formula & space group & system & functional & remark & E_vac − E_VBM [eV] & expt. \\
\hline
RbSnCl3 (rubidium trichlorostannate) & P21/m & (100) slab, 22.0 Å slab & r2SCAN meta-GGA & - & 6.1 & - \\
pucherite (bismuth orthovanadate) & - & (010) slab, 5.9 Å slab & HISS & - & 8.9 & - \\
ordered MoSSe0.5Te0.5 & Cm & 2D slab, 1-layer slab & r²SCAN+D3(BJ) & doubtful & 5.9 & - \\
CdO & Pm-3n & (111) surface, 5.4 Å film & DFT-LDA & - & 6.1 & - \\
(11-20) B8 barium monoxide surface & - & 11.2 Å slab & DFT (PBEsol) & - & 2.1 & BaO (Fm-3m): ionisation energy = 5 eV (photoemission threshold) \\
CdCl2-type cobalt dichloride & - & 2D slab, 3-layer-thick film & mTASK & - & 6.7 & - \\
TeO3 & R-3c & (10-10) surface, 7.2 Å film & HISS & - & 10.2 & - \\
As1 Ba2 Mg1 Sb1 & - & (100) thin film, thickness t ≈ 10 Å (ordered-cell indices), Ca substitution at the outermost Ba sites & HSE12s & - & 4.0 & - \\
(110) Cu1 Ir1 O4 surface & I41md & 8.8 Å slab & HISS & - & 7.7 & - \\
PdSeO3 & C2/m & sheet, 1 layer & r²SCAN+rVV10 & - & 4.9 & - \\
HfSn2S4Se2 & C2/m & sheet, 3 layers & BEEF-vdW & - & 6.4 & - \\
LiO & P-6m2 & (11-20) surface, 4.7 Å film & HSE12 & - & 5.1 & - \\